{"compound": "trigonal Hf2TaSSe5", "space_group": "No. 156", "system": "neutral antisite sulfur on the selenium sublattice (site 5 of 5), 36-atom supercell", "method": "r2SCAN+D3(BJ)-ATM", "average DOS within approximately ±0.4 eV of the Fermi level [states/eV per atom]": 0.253}
{"compound": "monoclinic Zr3C2O", "space_group": "No. 12", "method": "HISS", "average DOS within approximately ±0.4 eV of the Fermi level [states/eV per atom]": 0.213}
{"compound": "ScAu4", "space_group": "C2/m", "system": "neutral Au vacancy, 30-atom cell", "method": "GGA-PBEsol", "remark": "doubtful: the average over energy may be far from the value at the Fermi level itself, and can even change the other way", "average DOS within approximately ±0.4 eV of the Fermi level [states/eV per atom]": 0.316}
{"compound": "tetragonal MnGaGe", "space_group": "No. 129", "method": "BEEF-vdW", "average DOS within approximately ±0.4 eV of the Fermi level [states/eV per atom]": 0.547, "spin polarization ratio near the Fermi energy [%]": 8.22, "largest atomic spin magnetic moment [Bohr magnetons]": 2.428, "measured": "ordered moment = 1.66 μB (Cu2Sb type, for Mn, M(I) site)"}
{"compound": "La2Ta2O5Se2", "space_group": "I4/mmm", "system": "neutral Ta vacancy, 33-atom cell", "method": "r²SCAN", "average DOS within approximately ±0.4 eV of the Fermi level [states/eV per atom]": 0.091}
{"compound": "monoclinic ScCoTiSi2", "space_group": "No. 12", "method": "TM", "average DOS within approximately ±0.4 eV of the Fermi level [states/eV per atom]": 0.637}
{"compound": "Pd4NiCuSn2", "space_group": "Pmmm", "method": "MVS", "average DOS within approximately ±0.4 eV of the Fermi level [states/eV per atom]": 0.380}
{"compound": "tetragonal Y4CNO2", "space_group": "No. 139", "system": "neutral carbon-site vacancy, 32-atom supercell", "method": "GGA-PBEsol", "average DOS within approximately ±0.4 eV of the Fermi level [states/eV per atom]": 0.234}